crystal  symmetry  theory  remark  highest zone-center phonon frequency [cm⁻¹]
MgCdHg$_{2}$Te$_{4}$  Pm  r2SCAN  without LO-TO splitting  242